compound & system & theory & remark & isotropic hyperfine parameter a for In-115 [MHz] & principal value of A(¹¹⁵In) with the smallest magnitude [MHz] & A_mid(¹¹⁵In) (hyperfine principal value of intermediate magnitude) [MHz] & ¹¹⁵In hyperfine interaction along the principal axis of strongest coupling [MHz] \\
\hline
amorphous InGaZnO4 of low density (4.75 g/cm³) & In atom (neighbours O at 2.12, 2.17, 2.21, 2.28 and 2.39 Å; H at 1.95 Å; nearest metal Ga at 3.07 Å; 1.95 Å from the defect) at an O vacancy holding two H (charge +1; as two H on metals; the missing O was bonded to 1 In and 3 Zn; nearest metals Zn at 1.8 Å, In at 2.0 Å, Zn at 2.1 Å, Zn at 3.0 Å and Zn at 3.1 Å) & HSE06 on r2SCAN geometries & a learned potential made the glass; the structure isn't a minimum in HSE06; this method's Ga and In couplings were 30 to 70% too small in two measured radicals; the isotropic part lacks core polarization; this form is never the stable one in HSE06 & 184 & 172 & 172 & 208 \\